Formula & Symmetry & Theory & Electron density of states mass [m_e] & Effective density of conduction states at 300 K [per cm³] & Distance to the next conduction band [eV] & Hole mass [m_e] & Hole density of states mass [m_e] & Effective density of valence states at 300 K [per cm³] \\
\hline
Ba4CaZr5O15 & I-42m & DFT (r2SCAN) & 1.9 & 6.5e+19 & 0.00 & 4.3 & 7.5 & 5.1e+20 \\